Simulation summary

r²SCAN run on a-InGaO (In:Ga = 1:2), Ga atom (bonded to 4 O; 3.72 Å from the defect) at an O vacancy holding one H (charge +1; as H on metal; the missing O was bonded to 2 In and 1 Ga; nearest metals Ga at 1.7 Å, In at 2.1 Å, In at 2.3 Å, Ga at 3.4 Å and Ga at 3.5 Å) (remark: not checked against measurements; a learned potential made the glass; without the cell's charged background, about 0.2 eV higher per unit of positive charge; with the core hole its sign may differ) finished: Ga 1s binding energy shift without final-state effects, relative to the Ga average in the defect-free film = -0.10 eV, initial-state Ga 1s core-level binding energy shift relative to the same atom in the defect-free structure = 0.09 eV
r²SCAN molecular dynamics run on O/Mo(110) (2×1), θ = 0.5 ML, threefold-hollow adsorption, one impact of a neutral 25 eV Xe atom, θi = 0°, aimed at a spot 0.1 Å from the highest-lying Mo atom, trajectory line 1.77 Å from O lying 1.1 Å above the top and 1.78 Å from O lying 1.1 Å above the top, T = 0 K, depth counted down from the host's highest atom, negative above it (remark: one trajectory, not a mean) finished: kinetic energy of the projectile at t = 73.3 fs = 1.56 eV, kinetic energy of the projectile at t = 115.2 fs = 1.07 eV, kinetic energy of the projectile at t = 199.2 fs = 1.47 eV, kinetic energy of the projectile at t = 282.2 fs = 1.72 eV, kinetic energy of the projectile at t = 360.2 fs = 1.65 eV, kinetic energy of the projectile at t = 444.2 fs = 1.46 eV